Relaxed structures from a DFT study of atomic N adsorbed on Ru(0001) precovered with 9.8 O per nm²

They can include metastable forms and reference structures, such as a clean host or a free molecule. Learned potentials proposed many of the starting structures, and made any amorphous part.

A slab (NO10Ru64), relaxed in rev-vdW-DF2 with the first 32 atoms held:
75
Lattice="10.8425 0 0 -5.4212 9.3898 0 0 0 20" pbc="T T F"
Ru 0 1.565 6
Ru 2.711 1.565 6
Ru 5.421 1.565 6
Ru 8.132 1.565 6
Ru -1.355 3.912 6
Ru 1.355 3.912 6
Ru 4.066 3.912 6
Ru 6.777 3.912 6
Ru -2.711 6.26 6
Ru 0 6.26 6
Ru 2.711 6.26 6
Ru 5.421 6.26 6
Ru -4.066 8.607 6
Ru -1.355 8.607 6
Ru 1.355 8.607 6
Ru 4.066 8.607 6
Ru 1.355 0.783 8.138
Ru 4.066 0.783 8.138
Ru 6.777 0.783 8.138
Ru 9.487 0.783 8.138
Ru 0 3.13 8.138
Ru 2.711 3.13 8.138
Ru 5.421 3.13 8.138
Ru 8.132 3.13 8.138
Ru -1.355 5.477 8.138
Ru 1.355 5.477 8.138
Ru 4.066 5.477 8.138
Ru 6.777 5.477 8.138
Ru -2.711 7.825 8.138
Ru 0 7.825 8.138
Ru 2.711 7.825 8.138
Ru 5.421 7.825 8.138
Ru 0.006 1.578 10.294
Ru 2.705 1.581 10.261
Ru 5.425 1.568 10.323
Ru 8.119 1.585 10.261
Ru -1.373 3.912 10.268
Ru 1.37 3.902 10.252
Ru 4.048 3.908 10.261
Ru 6.78 3.905 10.265
Ru -2.719 6.264 10.329
Ru -0.012 6.277 10.262
Ru 2.708 6.251 10.291
Ru 5.409 6.275 10.25
Ru -4.085 8.61 10.25
Ru -1.341 8.603 10.262
Ru 1.338 8.604 10.268
Ru 4.077 8.598 10.281
Ru 1.317 0.785 12.428
Ru 4.091 0.782 12.438
Ru 6.787 0.766 12.432
Ru 9.541 0.757 12.379
Ru 0.015 3.119 12.419
Ru 5.435 3.113 12.435
Ru -1.376 5.491 12.432
Ru 1.38 5.471 12.419
Ru 4.042 5.526 12.435
Ru 6.792 5.489 12.437
Ru -2.702 7.806 12.433
Ru 2.751 7.787 12.369
Ru 5.372 7.839 12.417
Ru 2.71 3.126 12.465
Ru 8.125 3.136 12.458
Ru -0.01 7.822 12.467
N 8.225 1.474 13.518
O 4.081 3.931 13.646
O 1.464 8.547 13.643
O -4.121 8.603 13.643
O 2.71 1.546 13.658
O -1.335 3.911 13.653
O 1.355 3.912 13.671
O 6.762 3.912 13.687
O 0.017 6.242 13.654
O 5.39 6.305 13.671
O -1.358 8.617 13.686

A slab (NO10Ru64), relaxed in rev-vdW-DF2 with the first 32 atoms held:
75
Lattice="10.8425 0 0 -5.4212 9.3898 0 0 0 20" pbc="T T F"
Ru 0 1.565 6
Ru 2.711 1.565 6
Ru 5.421 1.565 6
Ru 8.132 1.565 6
Ru -1.355 3.912 6
Ru 1.355 3.912 6
Ru 4.066 3.912 6
Ru 6.777 3.912 6
Ru -2.711 6.26 6
Ru 0 6.26 6
Ru 2.711 6.26 6
Ru 5.421 6.26 6
Ru -4.066 8.607 6
Ru -1.355 8.607 6
Ru 1.355 8.607 6
Ru 4.066 8.607 6
Ru 1.355 0.783 8.138
Ru 4.066 0.783 8.138
Ru 6.777 0.783 8.138
Ru 9.487 0.783 8.138
Ru 0 3.13 8.138
Ru 2.711 3.13 8.138
Ru 5.421 3.13 8.138
Ru 8.132 3.13 8.138
Ru -1.355 5.477 8.138
Ru 1.355 5.477 8.138
Ru 4.066 5.477 8.138
Ru 6.777 5.477 8.138
Ru -2.711 7.825 8.138
Ru 0 7.825 8.138
Ru 2.711 7.825 8.138
Ru 5.421 7.825 8.138
Ru 2.716 6.255 10.244
Ru -4.079 8.614 10.247
Ru -1.358 8.599 10.248
Ru 1.345 8.613 10.244
Ru -0.001 1.581 10.303
Ru 2.704 1.574 10.262
Ru 5.423 1.569 10.328
Ru 8.123 1.589 10.256
Ru -1.371 3.91 10.254
Ru 1.364 3.901 10.25
Ru 4.053 3.916 10.284
Ru 6.78 3.898 10.257
Ru -2.72 6.27 10.299
Ru -0.002 6.272 10.3
Ru 5.407 6.267 10.257
Ru 4.06 8.601 10.301
Ru 1.315 0.792 12.436
Ru 4.079 0.785 12.446
Ru 6.779 0.777 12.42
Ru 9.525 0.76 12.395
Ru 5.436 3.105 12.436
Ru 0.015 3.155 12.4
Ru -1.354 5.534 12.372
Ru 1.351 5.499 12.419
Ru 6.785 5.492 12.412
Ru -2.689 7.779 12.438
Ru -0.037 7.793 12.419
Ru 2.708 7.802 12.407
Ru 5.407 7.855 12.413
Ru 2.705 3.099 12.477
Ru 8.125 3.143 12.457
Ru 4.06 5.511 12.498
N 8.226 1.48 13.526
O -1.324 4.019 13.623
O -4.099 8.611 13.647
O 1.335 8.585 13.637
O 2.693 1.531 13.684
O 1.312 3.924 13.666
O 4.095 3.866 13.665
O 6.768 3.922 13.677
O 2.665 6.304 13.702
O 5.46 6.323 13.674
O -1.343 8.567 13.684

A slab (NO10Ru64), relaxed in rev-vdW-DF2 with the first 32 atoms held:
75
Lattice="10.8425 0 0 -5.4212 9.3898 0 0 0 20" pbc="T T F"
Ru 0 1.565 6
Ru 2.711 1.565 6
Ru 5.421 1.565 6
Ru 8.132 1.565 6
Ru -1.355 3.912 6
Ru 1.355 3.912 6
Ru 4.066 3.912 6
Ru 6.777 3.912 6
Ru -2.711 6.26 6
Ru 0 6.26 6
Ru 2.711 6.26 6
Ru 5.421 6.26 6
Ru -4.066 8.607 6
Ru -1.355 8.607 6
Ru 1.355 8.607 6
Ru 4.066 8.607 6
Ru 1.355 0.783 8.138
Ru 4.066 0.783 8.138
Ru 6.777 0.783 8.138
Ru 9.487 0.783 8.138
Ru 0 3.13 8.138
Ru 2.711 3.13 8.138
Ru 5.421 3.13 8.138
Ru 8.132 3.13 8.138
Ru -1.355 5.477 8.138
Ru 1.355 5.477 8.138
Ru 4.066 5.477 8.138
Ru 6.777 5.477 8.138
Ru -2.711 7.825 8.138
Ru 0 7.825 8.138
Ru 2.711 7.825 8.138
Ru 5.421 7.825 8.138
Ru 2.727 1.574 10.248
Ru 8.119 1.572 10.248
Ru 5.427 6.238 10.248
Ru -0.011 1.557 10.273
Ru 5.422 1.554 10.271
Ru -1.383 3.913 10.3
Ru 1.365 3.923 10.26
Ru 4.046 3.925 10.333
Ru 6.784 3.924 10.268
Ru 2.707 6.247 10.261
Ru -2.727 6.253 10.267
Ru 0.007 6.252 10.261
Ru -4.064 8.614 10.271
Ru -1.36 8.629 10.266
Ru 1.345 8.638 10.294
Ru 4.068 8.618 10.274
Ru 1.267 0.732 12.424
Ru 6.816 0.735 12.443
Ru 9.569 0.73 12.425
Ru 2.698 3.126 12.43
Ru 5.406 3.138 12.436
Ru 8.195 3.113 12.444
Ru -0.019 3.152 12.352
Ru -1.373 5.449 12.427
Ru 4.062 5.49 12.428
Ru -2.709 7.813 12.433
Ru 0.015 7.836 12.423
Ru 2.676 7.827 12.356
Ru 5.431 7.923 12.426
Ru 4.063 0.776 12.452
Ru 1.372 5.457 12.469
Ru 6.776 5.467 12.469
O 2.637 1.551 13.635
O -0.007 6.234 13.647
O 5.397 6.318 13.634
N -1.352 8.581 13.57
O 8.227 1.504 13.656
O 5.456 1.562 13.656
O 1.279 3.833 13.669
O 6.795 3.874 13.662
O -2.702 6.235 13.68
O 2.733 6.351 13.661
O 10.84 0 13.82

A slab (NO10Ru64), relaxed in rev-vdW-DF2 with the first 32 atoms held:
75
Lattice="10.8425 0 0 -5.4212 9.3898 0 0 0 20" pbc="T T F"
Ru 0 1.565 6
Ru 2.711 1.565 6
Ru 5.421 1.565 6
Ru 8.132 1.565 6
Ru -1.355 3.912 6
Ru 1.355 3.912 6
Ru 4.066 3.912 6
Ru 6.777 3.912 6
Ru -2.711 6.26 6
Ru 0 6.26 6
Ru 2.711 6.26 6
Ru 5.421 6.26 6
Ru -4.066 8.607 6
Ru -1.355 8.607 6
Ru 1.355 8.607 6
Ru 4.066 8.607 6
Ru 1.355 0.783 8.138
Ru 4.066 0.783 8.138
Ru 6.777 0.783 8.138
Ru 9.487 0.783 8.138
Ru 0 3.13 8.138
Ru 2.711 3.13 8.138
Ru 5.421 3.13 8.138
Ru 8.132 3.13 8.138
Ru -1.355 5.477 8.138
Ru 1.355 5.477 8.138
Ru 4.066 5.477 8.138
Ru 6.777 5.477 8.138
Ru -2.711 7.825 8.138
Ru 0 7.825 8.138
Ru 2.711 7.825 8.138
Ru 5.421 7.825 8.138
Ru 2.713 1.553 10.241
Ru 5.423 1.55 10.245
Ru -2.693 6.27 10.246
Ru -4.071 8.609 10.242
Ru 0.009 1.576 10.306
Ru 8.103 1.561 10.255
Ru -1.358 3.937 10.264
Ru 1.354 3.938 10.257
Ru 4.06 3.913 10.292
Ru 6.773 3.904 10.278
Ru -0.002 6.243 10.288
Ru 2.691 6.274 10.255
Ru 5.421 6.258 10.274
Ru -1.373 8.617 10.336
Ru 1.362 8.623 10.264
Ru 4.043 8.595 10.274
Ru 1.337 0.78 12.406
Ru 4.07 0.79 12.416
Ru 9.528 0.761 12.369
Ru 0.015 3.127 12.431
Ru 2.679 3.11 12.406
Ru 8.174 3.131 12.403
Ru 5.414 3.227 12.44
Ru 6.701 5.413 12.439
Ru 4.171 5.451 12.436
Ru -2.729 7.82 12.432
Ru -0.02 7.835 12.429
Ru 2.767 7.803 12.416
Ru 5.392 7.872 12.356
Ru 6.775 0.79 12.457
Ru -1.383 5.497 12.489
Ru 1.398 5.46 12.513
N 8.257 1.539 13.512
O -4.167 8.601 13.65
O 1.382 8.582 13.643
O 2.707 1.543 13.658
O 5.398 1.64 13.652
O 1.385 3.849 13.702
O -1.352 3.885 13.682
O -2.805 6.262 13.662
O -0.016 6.316 13.684
O 2.863 6.264 13.677
O 5.423 4.696 13.829
